DFT results

We ran HSE06 (relaxed in HSE06) on O_i in amorphous InGaZnO4 (at a site where it rests at charge 0 as a peroxide ion, with O bonded to Ga at 1.95 Å, In at 2.29 Å, and O bonded to Ga at 1.90 Å, Zn at 1.97 Å) (remark: a learned potential made the glass; not checked against measurements, and a related check on crystals missed; one site in one model) and found that its effective electron correlation energy (U) is -1.15 eV.